an interstitial C defect in the near-interface region of model 2 of the SiO2/Si(001) stack (bonded to 3 Si (charge +1) or 3 Si (charge -2), 1.3 Å into Si from interface 1) was studied in HSE06 hybrid DFT (remark: one site in one model; one charge is only metastable; its rebonding leaves an atom further out short of a bond; this method missed its lab check; includes rebonding), where its E − E_v of Si for the vertical -2 → -1 transition equals 1.16 eV, its lattice relaxation energy following the vertical -2 → -1 transition equals 0.30 eV and its ΔQ (-1/-2) equals 4.7 amu^½ Å.